Simulation summary

crystal  space group  case  method  remark  result
monoclinic YSc₃In₂N₆  C2  -  MS-PBEl  -  calculated largest gap near E_F 1.826 eV; calculated energy separation between the highest filled and lowest empty states 1.826 eV
monoclinic Sb₄SSeTe₄  Cm  sheet, 2L  r2SCAN+D3(BJ)  doubtful  electron affinity χ 4.0 eV
hexagonal Fe₂Co  P6̄m2  -  HSE  -  near-Fermi-level density of states (DOS, window half-width ≈ 0.4 eV) 0.896 states/eV per atom
monoclinic SnSi₆  C2/m  -  GGA-PBEsol  -  a-axis length 6.834 Å; lattice parameter b 3.945 Å; cell parameter along the c axis 22.79 Å
Sc2GeSe4  R3m  neutral Se vacancy (site 4 of 4), 28-atom cell, from the pure elements  r2SCAN+D3(BJ)  -  defect formation energy 4.1 eV
hcp Ag  P63/mmc  Sn substituting for Ag, 1 in 36  MACE-MPA-0 (machine-learned potential)  -  substitutional energy -0.1 eV
monoclinic Cd₃Se₂Te  Cc  -  HISS  -  calculated E_g^dir 1.795 eV
Sr3NbAl2O9  P-3m1  neutral Sr-on-Al antisite, 45-atom cell, from the pure elements  r2SCAN+SOC  doubtful: this method may have relaxed the cell to another structure than the given one  defect formation energy 7.8 eV
orthorhombic CsUAuSe₃  Cmcm  -  DFT-LDA  -  magnetic moment 0.3 μB per atom
monoclinic TaNb₃As₂P₂  C2  neutral As vacancy (site 2 of 2), 32-site supercell, all Δμ = 0 relative to the elemental phases  rev-vdW-DF2  doubtful: it includes the strain energy of another functional's geometry  defect formation energy 3.9 eV
δ-WN  -  substitutional Cd on the W site, 1/18 substitution  GGA-PBEsol  -  near-Fermi-level density of states (DOS, window half-width ≈ 0.4 eV) 0.423 states/eV per atom
Y3MnAl3Ge2  P-62m  -  HSE  not the ground state; doubtful: it includes the strain energy of another functional's geometry  formation energy -0.7 eV atom⁻¹
kyanite (Al₂SiO₅)  P1̄  substitutional Hg on the Al site (site 2 of 4), 1/8 substitution  GGA-PBEsol  -  net spin magnetic moment per cell 1 μB; maximum spin magnetic moment on a single atom 0.248 μB
monoclinic Cs₂TlH₃F₆  C2/m  -  r²SCAN  doubtful  electron effective mass 1.97 m₀
tetragonal CsK₂OsO₄  I4̄m2  substitutional Re on the Os site, 1/4 substitution  GGA-PBEsol  doubtful: two programs disagree under PBEsol  near-Fermi-level density of states (DOS, window half-width ≈ 0.4 eV) 0.331 states/eV per atom; spin polarization near E_F 64.78 %; net spin magnetic moment per cell 3 μB
monoclinic Ni₂Se₃S  C2/m  -  r2SCAN+D3(BJ)  -  formation energy -0.4 eV atom⁻¹